Computed values

HfTiV<sub>2</sub>O<sub>8</sub> (Immm)
functional: DFT-PBEsol
lattice constant a: 5.934 Å
lattice constant b: 6.492 Å
lattice constant c: 6.565 Å

Mo
functional: DFT-PBEsol
lattice constant a: 3.131 Å
experimental value: a = 3.15 Å (bcc, 298 K)